First-principles data

At the PBEsol level, diffusion of the pair of substitutional S and a vacancy on Al sites along the Σ3 (111)[1-10] symmetric tilt grain boundary in CsCl-type RhAl (remark: not checked against measurements) shows a defect formation energy at the boundary minus that of the same defect in bulk RhAl of -2.02 eV.